Simulation summary

rubidium thallium chloride Rb3TlCl6 (P2_1/c, #14) / r2SCAN+rVV10 / distance to the next valence band: 0.00 eV
pyrite-type GeN2 (Pa-3, #205) / r²SCAN / distance to the next valence band: 0.00 eV
Bi2(SO4)3 (C2/c, #15) / r²SCAN / distance to the next valence band: 0.00 eV
AgAuH2F8 (C2/m, #12) / r2SCAN+rVV10 / distance to the next valence band: 0.00 eV
CsCOF3 (P2_1/c, #14) / r²SCAN / distance to the next valence band: 0.00 eV
C16H12K2O6 (P21/c) / r2SCAN+rVV10 / distance to the next valence band: 0.00 eV
Cs6Ag2Br3Cl (C2/m, #12) / r2SCAN+rVV10 / distance to the next valence band: 0.01 eV
C12H14N4O4 (P-1, #2) / r2SCAN+rVV10 / distance to the next valence band: 0.10 eV
calcium phosphide Ca5P4 (Cmce, #64) / r²SCAN / distance to the next valence band: 0.30 eV
Li2PbCeBr8 (P-1) / r2SCAN+rVV10 / distance to the next valence band: 0.27 eV
cesium lithium mercury fluoride CsLiHgF4 (P2_1/m, #11) / r²SCAN / distance to the next valence band: 0.00 eV
KTlBeBr4 (P21/m) / r2SCAN+rVV10 / distance to the next valence band: 0.00 eV
TiRhSn intermetallic (Cm, #8) / r²SCAN / distance to the next valence band: 0.38 eV
C28H18Cl6 (P-1, #2) / r2SCAN+rVV10 / distance to the next valence band: 0.18 eV
Y2SeF4 (R-3m, #166) / r²SCAN / distance to the next valence band: 0.00 eV
cesium thallium yttrium bromide Cs2TlYBr6 (P2_1/c, #14) / r2SCAN+rVV10 / distance to the next valence band: 0.00 eV
sodium gold sulfide NaAuS3 (C2/c, #15) / r²SCAN / distance to the next valence band: 0.47 eV
FeSi4As4 (P1, #1) / r²SCAN / distance to the next valence band: 0.04 eV
SiO2 (P6322) / r²SCAN / distance to the next valence band: 0.00 eV
sodium cadmium palladium oxide Na2CdPd2O6 (C2/m, #12) / r²SCAN / distance to the next valence band: 0.16 eV
YGeSbO5 (Pbca, #61) / r²SCAN / distance to the next valence band: 0.00 eV
Y9AlSi3S21 (R3, #146) / r²SCAN / distance to the next valence band: 0.00 eV
Ba2CaC6O6N6 (R-3, #148) / r²SCAN / distance to the next valence band: 0.00 eV
potassium yttrium bismuth telluride K3YBi2Te6 (C2/m, #12) / r2SCAN+rVV10 / distance to the next valence band: 0.01 eV